## CaPdGa2Si [Cmcm]
DFT (r2SCAN) results
average Bader volume per Ca atom: 13.8 Å^3
average Bader volume per Pd atom: 22.9 Å^3
average Bader volume per Ga atom: 17.1 Å^3
average Bader volume per Si atom: 21.4 Å^3

## Ti2PdCu3 [C2/c]
DFT (r2SCAN) results
average Bader volume per Ti atom: 10.6 Å^3
average Bader volume per Pd atom: 18.8 Å^3
average Bader volume per Cu atom: 13.9 Å^3

## tetragonal Rb2TeI6 [P4/mnc]
r2SCAN+rVV10 results
average Bader volume per Rb atom: 31.2 Å^3
average Bader volume per Te atom: 23.0 Å^3
average Bader volume per I atom: 49.6 Å^3

## SrAg5In2 [Immm]
DFT (r2SCAN) results
average Bader volume per Sr atom: 20.8 Å^3
average Bader volume per Ag atom: 22.7 Å^3
average Bader volume per In atom: 24.2 Å^3

## Ni2FeSbO6 [R3]
r2SCAN+U results
average Bader volume per Ni atom: 8.8 Å^3
average Bader volume per Fe atom: 7.8 Å^3
average Bader volume per Sb atom: 9.0 Å^3
average Bader volume per O atom: 11.7 Å^3

## Cs3V2Br9 [P63/mmc]
r2SCAN+U+rVV10 results
average Bader volume per Cs atom: 36.9 Å^3
average Bader volume per V atom: 10.3 Å^3
average Bader volume per Br atom: 36.0 Å^3

## La2MnCo2 [Immm]
DFT (r2SCAN) results
average Bader volume per La atom: 23.1 Å^3
average Bader volume per Mn atom: 17.9 Å^3
average Bader volume per Co atom: 19.5 Å^3

## ordered W0.5Mo0.5Te0.5SeS0.5 [P3m1]
r2SCAN+rVV10 results
average Bader volume per W atom: 15.1 Å^3
average Bader volume per Mo atom: 13.6 Å^3
average Bader volume per Te atom: 27.2 Å^3
average Bader volume per Se atom: 24.2 Å^3
average Bader volume per S atom: 22.4 Å^3

## BaHgCr2O8 [R-3]
DFT (r2SCAN) results
average Bader volume per Ba atom: 23.6 Å^3
average Bader volume per Hg atom: 17.4 Å^3
average Bader volume per Cr atom: 7.1 Å^3
average Bader volume per O atom: 14.8 Å^3

## Cs3U2NpSe6 [C2/m]
r2SCAN+rVV10 results
average Bader volume per Cs atom: 38.0 Å^3
average Bader volume per U atom: 23.1 Å^3
average Bader volume per Np atom: 22.8 Å^3
average Bader volume per Se atom: 37.3 Å^3

## SrPd4Si4 [I4/m]
DFT (r2SCAN) results
average Bader volume per Sr atom: 20.1 Å^3
average Bader volume per Pd atom: 21.7 Å^3
average Bader volume per Si atom: 13.4 Å^3

## Ca3Ag6Sn5 [Immm]
DFT (r2SCAN) results
average Bader volume per Ca atom: 15.1 Å^3
average Bader volume per Ag atom: 22.6 Å^3
average Bader volume per Sn atom: 28.7 Å^3

## Hf3NiPdAuAl3 [P-6]
DFT (r2SCAN) results
average Bader volume per Hf atom: 14.3 Å^3
average Bader volume per Ni atom: 25.3 Å^3
average Bader volume per Pd atom: 26.1 Å^3
average Bader volume per Au atom: 29.2 Å^3
average Bader volume per Al atom: 9.9 Å^3

## potassium metaarsenate [Pbcn]
DFT (r2SCAN) results
average Bader volume per K atom: 18.8 Å^3
average Bader volume per As atom: 8.4 Å^3
average Bader volume per O atom: 17.4 Å^3

## CaYAsS [R3m]
DFT (r2SCAN) results
average Bader volume per Ca atom: 13.8 Å^3
average Bader volume per Y atom: 15.3 Å^3
average Bader volume per As atom: 35.8 Å^3
average Bader volume per S atom: 32.2 Å^3

## Mn3AuN [Pm-3m]
DFT (r2SCAN) results
average Bader volume per Mn atom: 10.4 Å^3
average Bader volume per Au atom: 23.7 Å^3
average Bader volume per N atom: 9.9 Å^3

## Ni15Ti4O24 [P-3m1]
r2SCAN+U results
average Bader volume per Ni atom: 8.3 Å^3
average Bader volume per Ti atom: 8.3 Å^3
average Bader volume per O atom: 11.5 Å^3

## Ba6Bi2Al12O27 [R3]
DFT (r2SCAN) results
average Bader volume per Ba atom: 24.8 Å^3
average Bader volume per Bi atom: 21.4 Å^3
average Bader volume per Al atom: 3.5 Å^3
average Bader volume per O atom: 17.6 Å^3

## Sc4Ru3Cu [P4/mmm]
DFT (r2SCAN) results
average Bader volume per Sc atom: 10.3 Å^3
average Bader volume per Ru atom: 23.6 Å^3
average Bader volume per Cu atom: 18.9 Å^3

## alpha-pentalithium gallate
DFT (r2SCAN) results
average Bader volume per Li atom: 3.0 Å^3
average Bader volume per Ga atom: 9.2 Å^3
average Bader volume per O atom: 17.5 Å^3

## Sr2Pd4BiSb3 [P-4m2]
DFT (r2SCAN) results
average Bader volume per Sr atom: 19.9 Å^3
average Bader volume per Pd atom: 22.9 Å^3
average Bader volume per Bi atom: 27.0 Å^3
average Bader volume per Sb atom: 27.0 Å^3

## Rb2Pb2(CO3)3 [I213]
DFT (r2SCAN) results
average Bader volume per Rb atom: 25.6 Å^3
average Bader volume per Pb atom: 21.2 Å^3
average Bader volume per C atom: 3.2 Å^3
average Bader volume per O atom: 15.6 Å^3

## Y3Au4Al4 [Immm]
DFT (r2SCAN) results
average Bader volume per Y atom: 16.0 Å^3
average Bader volume per Au atom: 30.8 Å^3
average Bader volume per Al atom: 13.7 Å^3

## Sc5Mg4Zr [P4/mmm]
DFT (r2SCAN) results
average Bader volume per Sc atom: 17.9 Å^3
average Bader volume per Mg atom: 27.2 Å^3
average Bader volume per Zr atom: 36.4 Å^3

## K2GdF5 [Pnma]
DFT (r2SCAN) results
average Bader volume per K atom: 18.4 Å^3
average Bader volume per Gd atom: 14.2 Å^3
average Bader volume per F atom: 15.8 Å^3

## Rb4PuO5 [I4]
r2SCAN+U results
average Bader volume per Rb atom: 26.2 Å^3
average Bader volume per Pu atom: 16.7 Å^3
average Bader volume per O atom: 17.4 Å^3

## Li8CeO6 [R-3]
DFT (r2SCAN) results
average Bader volume per Li atom: 3.0 Å^3
average Bader volume per Ce atom: 15.4 Å^3
average Bader volume per O atom: 17.5 Å^3

## ordered Zr0.5Ti0.5O2 [I41md]
DFT (r2SCAN) results
average Bader volume per Zr atom: 10.0 Å^3
average Bader volume per Ti atom: 7.0 Å^3
average Bader volume per O atom: 13.2 Å^3

## NZP-type calcium zirconium phosphate
DFT (r2SCAN) results
average Bader volume per Ca atom: 13.9 Å^3
average Bader volume per Zr atom: 10.1 Å^3
average Bader volume per P atom: 2.8 Å^3
average Bader volume per O atom: 17.1 Å^3

## Cu3Ga7 [Im-3m]
DFT (r2SCAN) results
average Bader volume per Cu atom: 14.1 Å^3
average Bader volume per Ga atom: 16.6 Å^3

## PdSc3O6 [R-3]
DFT (r2SCAN) results
average Bader volume per Pd atom: 13.0 Å^3
average Bader volume per Sc atom: 8.7 Å^3
average Bader volume per O atom: 13.4 Å^3

## Ba5Ga2Bi5 [C2/m]
r2SCAN+rVV10 results
average Bader volume per Ba atom: 30.3 Å^3
average Bader volume per Ga atom: 25.8 Å^3
average Bader volume per Bi atom: 48.2 Å^3